{"formula": "pyrophanite (MnTiO3)", "sg": "R-3", "case": "-1.5% biaxial strain in the (0001) plane", "xc": "hybrid DFT (HSE06)", "calculated energy gap [eV]": 2.95}
{"formula": "CuGaO2", "sg": "Cmc21", "case": "+1.5% biaxial strain in the (001) plane", "xc": "rev-vdW-DF2", "largest Ga–ligand distance in the first coordination shell [Å]": 2.019, "relative change in the (001) interplanar spacing [%]": -1.910}